| crystal | symmetry | case | functional | result |
|---|---|---|---|---|
| CoZn₂Al₆ | #189 | - | SCAN | density of states within about 0.2 eV of the Fermi level 0.400 states/eV per atom |
| cubic Laves phase ZrCo₂ | - | +1.6% [001] uniaxial strain | DFT (PBEsol) | density of states within about 0.2 eV of the Fermi level 1.248 states/eV per atom; Drude plasma energy (mean over directions) 3.838 eV; Drude plasma energy (in the basal plane) 3.816 eV; Drude plasma energy (along c) 3.882 eV; resistivity times mean free path, ρλ (mean over directions) 8.366 10⁻¹⁶ Ω m²; resistivity times mean free path, ρλ (in the basal plane) 8.493 10⁻¹⁶ Ω m² |